First-principles data

We ran HSE06+D3(BJ)-ATM on monoclinic HgMg3Zn2S4Se2 (space group Cm) (remark: doubtful: it includes the strain energy of another functional's geometry) and found that its mixing enthalpy with respect to Cm HgZn5S4Se2 and Cm HgMg5S4Se2 is 10.64 meV atom⁻¹.